Computed values

TaAl in #123 / DFT (r2SCAN) / near-Fermi-level density of states (DOS, window half-width ≈ 0.2 eV) 0.374 states/eV per atom / mean Fermi velocity ⟨vF⟩ 6.207 10⁵ m/s / elastic modulus C11 370.4 GPa / elastic modulus C12 32.70 GPa / elastic modulus C13 119.0 GPa / elastic modulus C33 231.6 GPa
TiGe in #216, in the unit cell of PbGe / revTPSS (remark: without LO-TO splitting) / maximum zone-center phonon frequency (no LO-TO splitting) 162 cm-1